DFT results

compound & symmetry & case & functional & remark & isotropic ²⁷Al hyperfine coupling a [MHz] & axial ²⁷Al hyperfine coupling b (A∥ = a + 2b) [MHz] \\
\hline
θ-Al$_{2}$O$_{3}$ & C2/m & vacancy–vacancy complex (VAl–VO), charge 0, spin 1/2, on the Al site with 4 O at a mean 1.77 Å and the O site with 3 Al at a mean 1.83 Å, about Cs symmetry, nucleus: Al with 6 O at 1.88 to 1.96 Å, part of the defect, 3.6 Å from the atom with the most spin & PBEsol on HSE06 geometries & the isotropic part lacks core polarization & -3.53 & 0.34 \\
wurtzite AlN & - & substitutional P on the Al site (PAl), charge +1, spin 1/2, about Cs symmetry, nucleus: Al with 4 N at 1.87 to 1.93 Å, 3.18 Å from the atom with the most spin & r2SCAN on HSE06 geometries & this charge is never the stable one; the isotropic part lacks core polarization & 75.6 & 4.11 \\